Formula  Symmetry  System  Method  Result
monoclinic Zn<sub>2</sub>Si<sub>2</sub>PAs<sub>3</sub>  C2  +3% biaxial strain parallel to (001), zero out-of-plane strain  r2SCAN meta-GGA  mean distance to the nearest neighbour 2.372 Å; shortest distance from P to its first shell of neighbours 2.320 Å; longest distance from P to its first shell of neighbours 2.416 Å
monoclinic RhCu<sub>2</sub>Al<sub>2</sub>  Cm  constrained to the AgCu<sub>2</sub>Al<sub>2</sub> lattice  r2SCAN meta-GGA  mean distance to the nearest neighbour 2.535 Å; mean distance from the Rh site to its 12 nearest neighbours 2.723 Å
trigonal Cd<sub>2</sub>HgZn<sub>3</sub>O<sub>6</sub>  P3m1  constrained to the Mg<sub>2</sub>HgZn<sub>3</sub>O<sub>6</sub> lattice  r2SCAN meta-GGA  mean distance to the nearest neighbour 1.960 Å; mean distance from the Cd site to its 4 nearest neighbours 2.097 Å
orthorhombic LaCuGa<sub>2</sub>Al  Imm2  constrained to the LaPtGa<sub>2</sub>Al lattice  r2SCAN meta-GGA  mean distance to the nearest neighbour 2.626 Å; mean distance from the Cu site to its 5 nearest neighbours 2.484 Å
trigonal Ga<sub>2</sub>PSb  P3m1  uniaxial strain ∥ [1-100]: +1%, transverse dimensions constant  r2SCAN meta-GGA  mean distance to the nearest neighbour 2.448 Å; shortest distance from P to its first shell of neighbours 2.373 Å; longest distance from P to its first shell of neighbours 2.482 Å
trigonal La<sub>2</sub>SSeH<sub>2</sub>  P-3m1  constrained to the Y<sub>2</sub>SSeH<sub>2</sub> lattice  r2SCAN meta-GGA  mean distance to the nearest neighbour 2.433 Å; mean distance from the La site to its 3 nearest neighbours 2.196 Å
rhombohedral Sn<sub>5</sub>Se<sub>4</sub>Te  R-3m  constrained to the Pb<sub>5</sub>Se<sub>4</sub>Te lattice  r2SCAN meta-GGA  mean distance to the nearest neighbour 3.110 Å; mean distance from the Sn site to its 6 nearest neighbours 3.125 Å
rhombohedral Cd<sub>4</sub>PbSTe<sub>4</sub>  R3m  constrained to the Cd<sub>4</sub>HgSTe<sub>4</sub> lattice  r2SCAN meta-GGA  mean distance to the nearest neighbour 2.730 Å; mean distance from the Pb site to its 4 nearest neighbours 3.064 Å
AlS  P63/mmc  on the lattice of GaS  HSE06+D3  mean distance to the nearest neighbour 2.311 Å; mean distance from the Al site to its 4 nearest neighbours 2.377 Å
orthorhombic TiIr  Cmmm  +1.5% biaxial strain parallel to (001), zero out-of-plane strain  r2SCAN meta-GGA  mean distance to the nearest neighbour 2.677 Å; shortest distance from Ir to its first shell of neighbours 2.677 Å; longest distance from Ir to its first shell of neighbours 3.106 Å
tetragonal KAlSiO<sub>4</sub>  I-4  +3.6% biaxial strain parallel to (110), zero out-of-plane strain  r2SCAN meta-GGA  mean distance to the nearest neighbour 1.832 Å; shortest distance from O to its first shell of neighbours 1.626 Å; longest distance from O to its first shell of neighbours 1.757 Å
monoclinic Na<sub>2</sub>Ga<sub>2</sub>Se<sub>3</sub>Te  C2  constrained to the Ag<sub>2</sub>Ga<sub>2</sub>Se<sub>3</sub>Te lattice  HSE06 hybrid DFT  mean distance to the nearest neighbour 2.496 Å; mean distance from the Na site to its 4 nearest neighbours 2.790 Å
rhombohedral Co<sub>2</sub>Ge<sub>2</sub>STe<sub>3</sub>  R3m  constrained to the Sn<sub>2</sub>Ge<sub>2</sub>STe<sub>3</sub> lattice  r2SCAN meta-GGA  mean distance to the nearest neighbour 2.650 Å; mean distance from the Co site to its first shell of neighbours 2.640 Å
cubic Rb<sub>4</sub>Ta<sub>3</sub>NbO<sub>12</sub>  Im-3m  constrained to the K<sub>4</sub>Ta<sub>3</sub>NbO<sub>12</sub> lattice  r2SCAN meta-GGA  mean distance to the nearest neighbour 2.160 Å; mean distance from the Rb site to its 12 nearest neighbours 2.823 Å
rhombohedral Na<sub>2</sub>SrPbCl<sub>6</sub>  R3  constrained to the Na<sub>2</sub>SrPbBr<sub>6</sub> lattice  r2SCAN meta-GGA  mean distance to the nearest neighbour 2.959 Å; mean distance from the Cl site to its 4 nearest neighbours 3.008 Å
orthorhombic PdPtSe<sub>2</sub>  Pmmm  constrained to the PdPtS<sub>2</sub> lattice  r2SCAN meta-GGA  mean distance to the nearest neighbour 2.325 Å; mean distance from the Se site to its 4 nearest neighbours 2.327 Å
cubic Mn<sub>2</sub>FeSi  F-43m  constrained to the Mn<sub>2</sub>FeGe lattice  r2SCAN meta-GGA  mean distance to the nearest neighbour 2.540 Å; mean distance from the Si site to its 8 nearest neighbours 2.540 Å
orthorhombic FeIr<sub>5</sub>  Cmmm  uniaxial strain ∥ [100]: +2.4%, transverse dimensions constant  r2SCAN meta-GGA  mean distance to the nearest neighbour 2.690 Å; shortest distance from Fe to its first shell of neighbours 2.670 Å; longest distance from Fe to its first shell of neighbours 2.751 Å
chalcopyrite-type zinc germanium phosphide  -  +3.6% biaxial strain parallel to (001), zero out-of-plane strain  r2SCAN meta-GGA  mean distance to the nearest neighbour 2.391 Å; shortest distance from Zn to its first shell of neighbours 2.428 Å; longest distance from Zn to its first shell of neighbours 2.428 Å
trigonal BaTiNb<sub>2</sub>O<sub>8</sub>  P-3m1  uniaxial strain ∥ [11-20]: +3%, transverse dimensions constant  r2SCAN meta-GGA  mean distance to the nearest neighbour 1.928 Å; shortest distance from Ti to its first shell of neighbours 1.950 Å; longest distance from Ti to its first shell of neighbours 1.965 Å
WPtRh  P4/nmm  on the lattice of WPtCu  r2SCAN meta-GGA  mean distance to the nearest neighbour 2.629 Å; mean distance from the Rh site to its 12 nearest neighbours 2.681 Å
Sn2TaNbO7  Cm  +3% uniaxial strain along [001], other dimensions held  r2SCAN meta-GGA  mean distance to the nearest neighbour 1.941 Å; shortest distance from Sn to its first shell of neighbours 2.181 Å
BaCaAuGa  R3m  on the lattice of BaCaIrGa  r2SCAN meta-GGA  mean distance to the nearest neighbour 2.880 Å; mean distance from the Au site to its 3 nearest neighbours 2.496 Å
La2GeMoO8  I-4  +2.4% biaxial strain in the (001) plane, other dimensions held  r2SCAN meta-GGA  mean distance to the nearest neighbour 1.913 Å; shortest distance from Ge to its first shell of neighbours 1.797 Å; longest distance from Ge to its first shell of neighbours 1.797 Å